Simulation summary

formula	symmetry	method	remark	ΔE_mix vs. C2/m Y3Sc4N7 and C2/m Al3Sc4N7 [meV per atom]
Y2AlSc4N7	C2/m	TPSS	doubtful: it includes the strain energy of another functional's geometry	62.80